DFT results

Crystal	Symmetry	System	Functional	Remark	Result	expt.
AcAsO₄	I4₁/a, No. 88	-	HSE	-	computed smallest valence-to-conduction band separation at the same k-point 5.99 eV	-
CrCsI₃	C2/c, No. 15	-	r2SCAN+rVV10	-	computed energy band gap 0.61 eV	-
BCa₂ClN₂	R3̄m, No. 166	-	r²SCAN	-	magnetization M 0.00 μ_B/atom	-
CsH₄InO₄	C2, No. 5	-	r²SCAN	without LO-TO splitting	highest optical phonon frequency at Γ 3745 cm^-1	-
Br₄Ca₃Te	P3̄m1, No. 164	temperature: 300, carriers: holes, doping: 19	derived from HSE06 and from r2SCAN's bands with HSE06's correction to the gap (with spin-orbit coupling)	-	computed SOC-corrected band gap 3.16 eV	-
SrBr2F	I4/mmm	-	r2SCAN+rVV10	-	density 3.74 g cm⁻³; energy above the convex hull of competing phases 72 meV per atom; cohesive energy (E_coh) 3.95 eV per atom	-
KNa2Li(SO4)2	P-3	-	r²SCAN	-	density 2.81 g cm⁻³; energy above the convex hull of competing phases 17 meV per atom; cohesive energy (E_coh) 4.37 eV per atom	-
BeF₄Na₂	Fddd, No. 70	-	r²SCAN	-	static dielectric constant κ 4.7	-
BeLiSb	P6₃mc, No. 186	-	r²SCAN	-	formation enthalpy -0.33 eV per atom	-
CS₂Sc₃	R3̄m, No. 166	-	GGA-PBEsol	-	square-wire resistivity ρ (w = 8 nm, T = 300 K) 32.4 uOhm cm	-
BaGe₂K₂O₁₂Te₂	P3̄, No. 147	-	HSE06+D3	-	atomic volume 14.4 Å^3/atom	-
NiPdAs4	P21/c	-	r2SCAN+rVV10	-	largest principal plasma frequency 2.30 eV	-
Be₂FeRh	Fm3̄m, No. 225	-	r²SCAN	-	atomic volume 10.2 Å^3/atom	-
Ca₈PSr	P3̄m1, No. 164	-	GGA-PBEsol	-	density 1.82 g cm⁻³; density of states at the Fermi level 1.37 per eV per atom	-
BBiF₆	Cm, No. 8	-	r2SCAN+rVV10	-	magnetization M 0.00 μ_B/atom	-
Na₂NbS₄Ta	P6̄m2, No. 187	-	r²SCAN	-	formation enthalpy -1.39 eV per atom	-
CsHgSiTe₃	C2/m, No. 12	-	r2SCAN+rVV10	-	formation enthalpy -0.49 eV per atom	-
AuPtY₂	Fm3̄m, No. 225	wavelength: 633, thickness: 10	PBEsol, from the optical spectrum	-	ħω_p (Drude) 5.83 eV	-
CaMgTe₂	Pmc2₁, No. 26	-	r2SCAN+rVV10	-	formation enthalpy -1.32 eV per atom	-
CsSnS3	P-1	-	HSE	-	computed energy band gap 2.72 eV	band gap 2.44 eV (triclinic)
B₂C₃Lu₄O₁₅	C2/c, No. 15	-	r²SCAN	without LO-TO splitting	highest optical phonon frequency at Γ 1618 cm^-1	-
AcPd₃	Pm3̄m, No. 221	-	r²SCAN	-	electron-phonon resistivity at 300 K 6.9 uOhm cm	-
AlIr₂Zn	P4/mmm, No. 123	-	GGA-PBEsol	-	density 14.84 g cm⁻³; density of states at the Fermi level 0.22 per eV per atom	-
YCu3Al2	Cmmm	-	r²SCAN	-	maximum phonon frequency ω_max at the Gamma point (no NAC) 433 cm^-1; lowest optical phonon frequency 105 cm^-1; frequency of Y vibrating in phase with its periodic images 146 cm^-1	-